| compound | functional | Hirshfeld charge q_Cr in reactant 1 [e] | r(H-Cl) for the reacting bond of reactant 2 [Å] | Mayer bond order (MBO) of the reactive H–Cl bond in the second reactant |
|---|---|---|---|---|
| addition reaction CrO2Cl2 + HCl → CrO(OH)Cl3 in the gas phase | ωB97X-D3(BJ) | 0.70 | 1.28 | 0.99 |